Computed values

1. AgCu2Al4 in R-3m, No. 166, (10-11) slab, 12.0-Å-thick slab: GGA-PBEsol surface energy γ 1.22 J/m^2
2. radium oxide (RaO) in P63/mmc, No. 194, (11-20) slab, 7.8-Å-thick slab: HSE06 hybrid DFT calculated band gap E_g 1.87 eV
3. Zr2TaNb3N2 in Imma: GGA-PBEsol bulk elastic modulus 210 GPa
4. CaPb2SnTeS3 in Pm, No. 6: GGA-PBEsol calculated band gap E_g 0.21 eV
5. FePt5 in P-62m, (10-10) surface, 8.2 Å film: HSE06 hybrid DFT N(E) within ~0.2 eV of E_F 0.456 states/eV per atom, spin polarization near E_F -52.51 %, largest atomic spin magnetic moment 3.793 μB
6. Ni3Cu4 in I4/mmm, No. 139, neutral nickel antisite on the copper site (Ni_Cu) (site 1 of 2), 35-atom simulation cell, Ni-rich chemical potentials: MACE-MPA-0 (machine-learned potential) E_f 0.10 eV
7. alpha-silicon nitride, sodium incorporated on the silicon sublattice (Na_Si) (site 2 of 2), 1 in every 24 substituted: r2SCAN meta-GGA unit-cell parameter a 7.834 Å, c-axis lattice parameter 5.655 Å, ⟨d_NN⟩ (dopant site, 4-fold coordination) 2.077 Å, change in cell volume per atom 2.520 %
8. tetragonal CePdAl3: HSE06 hybrid DFT (remark: doubtful: the average over energy may be far from the value at the Fermi level itself, and can even change the other way) N(E) within ~0.4 eV of E_F 0.794 states/eV per atom
9. Co2AlSi2 in P-3m1, No. 164, antimony incorporated on the cobalt sublattice (Sb_Co), 1 in every 12 substituted: r2SCAN meta-GGA substitutional energy 5.16 eV
10. wurtzite CdS in P63mc, Re substituting for Cd, 1 in 18: r2SCAN meta-GGA (remark: doubtful) substitutional energy 4.45 eV
11. Ir3Co4 in I4/mmm, No. 139: PET-OMat-S (machine-learned potential) modulus of rigidity (Hill average) 139.1 GPa, Hill-averaged Young's modulus 343.0 GPa, C11 423.2 GPa, C12 81.97 GPa, C13 155.7 GPa, C33 299.6 GPa
12. YTaGe in I4/mmm, No. 139, hafnium incorporated on the tantalum sublattice (Hf_Ta), 1 in every 10 substituted: optB88-vdW (remark: doubtful: it includes the strain energy of another functional's geometry) substitutional energy -0.28 eV
13. Ba3SrNb2O9 in P-3m1, Cl substituting for O (6-fold site), 1 in 18: optB88-vdW (remark: doubtful: it includes the strain energy of another functional's geometry) substitutional energy 3.19 eV
14. CdZn7S6Se2 in P3m1, No. 156, neutral cadmium antisite on the zinc site (Cd_Zn) (site 6 of 7), 48-atom cell, chemical potentials of the pure elements: r2SCAN meta-GGA E_f 0.53 eV
15. Cd4HgSSe4 in Imm2, neutral Se interstitial, 30-atom cell, from the pure elements: TM (remark: doubtful: it includes the strain energy of another functional's geometry) E_f 1.00 eV
16. Y5Pd4In in P4/mmm, No. 123, (101) slab, 13.7-Å-thick slab: GGA-PBEsol N(E) within ~0.2 eV of E_F 0.619 states/eV per atom
17. WCo3, (100) film, ~8 Å slab cut parallel to {0001} of the hexagonal parent structure, with Cu occupying the outermost Co sites: HISS electron work function 5.00 eV
18. InGaSSe2 in R3m, sheet, 1 layer: rev-vdW-DF2 (remark: doubtful) IP 4.95 eV
19. Fe2NiAs in I4/mmm, No. 139, (100) slab, 7.0-Å-thick slab: TM (remark: doubtful) spin polarization near E_F -28.88 %
20. CdHg2ZnS4 in I-42m, B substituting for Zn, 1 in 4: PET-OMat-S (machine-learned potential) substitutional energy 1.78 eV
21. Y4RuCu3 in P4/mmm, No. 123, (110) slab, 7.2-Å-thick slab: HSE06 hybrid DFT electron work function 3.34 eV
22. Ti3Cu2 in I4/mmm, No. 139: EAM (force field) lowest zone-centre optic mode frequency (negative when imaginary) 141.2 cm^-1
23. LaRhPtAl2 in P4/nmm: r2SCAN meta-GGA unit-cell parameter a 4.362 Å, c-axis lattice parameter 10.04 Å, calculated density 8.537 g/cm3, mean distance to the closest neighbouring atom 2.655 Å, shortest interatomic distance 2.472 Å
24. Al3GaGe2O10 in Cm, No. 8: DFT-LDA (remark: doubtful: it includes the strain energy of another functional's geometry) formation energy referenced to the Cmcm phases of Ga2GeO5 and Al2GeO5 5.116 meV/atom